When Ag_Rh (next to 2 Rh and 6 Sn) in Rh3Sn4 (No. 166) (1 of 12 replaced) is calculated with HSE06, the density of states within about 0.4 eV of the Fermi level is 0.315 states/eV per atom.
When a (11-20) thin film of MgZn2P2 (around 8 Å in thickness, indices relative to the ordered structure's axes) is calculated with HSE06, the calculated band gap is 1.66 eV.
We ran PBEsol on the ordered Na0.8Li0.2I (100) surface (No. 71) (6.7 Å slab) and found that its ionization potential is 5.43 eV.
When Ag_Pb in PbRu2ZrO6 (No. 146) (1 of 4 replaced) is calculated with r2SCAN, the substitution energy is 1.15 eV.
We ran PBEsol on a neutral Rb vacancy (8-fold site) in Rb4MnBr6 (R-3c) (44-atom cell, from the pure elements) and found that its defect formation energy is 3.53 eV.
We ran HSE06 on Si_i^0 in Ti5GeSi2 (No. 40) (supercell of 32 atoms) and found that its density of states within about 0.4 eV of the Fermi level is 0.434 states/eV per atom.
We ran r²SCAN+rVV10 on Zr3Ti3FeSe2 (No. 157) and found that its density of states within about 0.4 eV of the Fermi level is 0.703 states/eV per atom.
We ran r2SCAN on Ti15VMo8Co8 (F-43m) and found that its density of states within about 0.4 eV of the Fermi level is 0.831 states/eV per atom.
We ran optB88-vdW on V substituting for Hf in HfCl2Br2 (P2/c) (1 in 6) (remark: doubtful: it includes the strain energy of another functional's geometry) and found that its substitution energy is 3.34 eV.
When the (110) surface of BaCaAu2 (P4/mmm) (8.0 Å film) is calculated with HSE06, the calculated band gap is 0.00 eV.
When NbVO4 (Cmcm) is calculated with SevenNet-0 (machine-learned potential), the shear modulus (Hill average) is 27.85 GPa, the Young's modulus (Hill average) is 73.75 GPa, the highest zone-centre vibration of the computed cell is 882.8 cm⁻¹, the Poisson's ratio (Hill average) is 0.324, the longitudinal speed of sound in a polycrystal is 5.078 km/s and the transverse speed of sound in a polycrystal is 2.590 km/s.
When the Pd5Ni (101) surface (No. 123) (5.3 Å slab) is calculated with PBEsol, the density of states within about 0.2 eV of the Fermi level is 1.929 states/eV per atom, the spin polarisation near the Fermi level is -44.52 % and the largest spin moment on one atom is 0.992 μB.